First-principles data

According to LAK, an alpha-stannous sulfide(110) slab (space group Pnma) (7.6 Å slab) has a CBM depth below vacuum of 3.90 eV. As measured, SnS (Pnma) has an electron affinity of 3.65 eV (single crystal, 300 K, XPS and IPES).
At the DFT (PBE) level, a (110)-oriented surface of galena (lead monosulfide) (12.5 Å slab) shows a CBM depth below vacuum of 3.31 eV. Experimentally, PbS (Fm-3m) has an electron affinity of 4.6 eV (300 K).
At the DFT (PBE) level, the (11-20) surface of CdInAlO4 (space group R3m) (6.7 Å film) shows a CBM depth below vacuum of 4.78 eV.
At the DFT (PBE) level, a two-dimensional crystal of Bi3SbSe6 (remark: doubtful) shows a CBM depth below vacuum of 4.97 eV.
At the r2SCAN+D3(BJ) level, a two-dimensional crystal of beta-gallium monoselenide (space group P63/mmc) (4L) shows a CBM depth below vacuum of 3.90 eV. Experiment gives GaSe (phase not stated) an electron affinity of 3.35 eV.
According to DFT (PBEsol), the (110) surface of CdPdO2 (space group Pmna) (3.5 Å film) has a CBM depth below vacuum of 4.87 eV.
According to HSEsol, an ordered Si0.5Ge0.5(010) slab (space group Cm) (d_slab = 6.0 Å, hydrogen termination) has a CBM depth below vacuum of 3.12 eV.
According to HSE06@PBE, a sodium yttrium chloride(11-20) slab (space group R-3) (7.0 Å slab) has a CBM depth below vacuum of 2.05 eV.
At the DFT (r2SCAN) level, a two-dimensional crystal of SnBiSbTe4 (space group R3m) (2L) (remark: doubtful) shows a CBM depth below vacuum of 4.19 eV.
At the DFT (PBEsol) level, a Zn3SSe2(100) slab (space group Cmc21) (5.9 Å slab) shows a CBM depth below vacuum of 3.60 eV.
According to HSE06@PBE, the (110) surface of Li4C2PN3 (space group Amm2) (8.0 Å film) has a CBM depth below vacuum of 1.52 eV.
According to DFT (PBEsol), a film, in (110) orientation, of indium mononitride (~11 Å thick, outermost In replaced by Al) has a CBM depth below vacuum of 4.97 eV.
According to HSE06@PBE, a B1 rubidium fluoride(001) slab (17.2 Å slab) has a CBM depth below vacuum of 0.65 eV.
According to DFT (PBE), a PbZnS2(010) slab (space group Cm) (3.7 Å slab) has a CBM depth below vacuum of 2.85 eV.
According to HSE06@PBE, a two-dimensional crystal of PbBrI (space group R3m) (1-layer slab) (remark: doubtful) has a CBM depth below vacuum of 3.59 eV.
According to hybrid DFT (HSE06), a film, in (001) orientation, of hafnium(IV) oxide (~8 Å thick, outermost O replaced by Se) has a CBM depth below vacuum of 4.53 eV.
According to DFT (r2SCAN), a two-dimensional crystal of germanium(II) telluride has a CBM depth below vacuum of 3.45 eV.
At the DFT (PBEsol) level, a Pb3CdS4(11-20) slab (space group R-3m) (4.1 Å slab) shows a CBM depth below vacuum of 3.03 eV.
According to DFT (LDA), a two-dimensional crystal of 6R-plumbous iodide (2L) has a CBM depth below vacuum of 3.97 eV.
According to HSE06@PBE, an alpha-NaFeO2-type potassium bismuth disulfide(11-20) slab (4.2 Å slab) has a CBM depth below vacuum of 1.90 eV.
According to DFT (PBE), the (100) surface of CsLiBr2 (space group P4/nmm) (15.7 Å film) has a CBM depth below vacuum of 1.73 eV.
At the LAK level, the (100) surface of Li3Cl2I (space group I4/mmm) (11.6 Å film) shows a CBM depth below vacuum of 1.66 eV.
According to DFT (PBEsol), a Sc2InN3(10-10) slab (space group P-3m1) (8.4 Å slab) has a CBM depth below vacuum of 3.46 eV.
At the PBE+D3(BJ) level, a sheet of WSSe (space group P-3m1) (5 layers) (remark: doubtful) shows a CBM depth below vacuum of 4.20 eV.